Calculated properties

Formula & Space group & Theory & Remark & Bulk modulus divided by modulus of rigidity & Longitudinal wave speed cL [km/s] & vt [km/s] & Mean sound speed [km/s] & θD [K] & Glass limit of κ_lat [W m⁻¹ K⁻¹] \\
\hline
BiMnO3 & C2/c & r2SCAN+U & - & 1.80 & 4.70 & 2.66 & 2.95 & 379 & 1.0 \\
BaB4S7 & Pmn21 & DFT-r2SCAN & - & 1.28 & 6.52 & 4.03 & 4.44 & 517 & 1.2 \\
La3CoAl2O9 & P-3m1 & r2SCAN+U & - & 1.52 & 7.65 & 4.53 & 5.02 & 675 & 1.9 \\
Mg2As2O5 & P-1 & DFT-r2SCAN & - & 1.61 & 5.09 & 2.97 & 3.29 & 415 & 1.1 \\
La3C3Cl2 & P21/c & DFT-r2SCAN & metallic, and in good metals electrons carry most of the heat & 2.21 & 4.12 & 2.19 & 2.45 & 263 & 0.62 \\
HoNiIn & P-62m & DFT-r2SCAN & metallic, and in good metals electrons carry most of the heat & 3.10 & 3.80 & 1.80 & 2.03 & 224 & 0.57 \\
BaMg3Cu & Pm-3m & DFT-r2SCAN & metallic, and in good metals electrons carry most of the heat & 1.40 & 4.38 & 2.65 & 2.93 & 291 & 0.60 \\
Hf6PtSe2 & P-62m & DFT-r2SCAN & metallic, and in good metals electrons carry most of the heat & 2.28 & 4.06 & 2.14 & 2.39 & 264 & 0.64 \\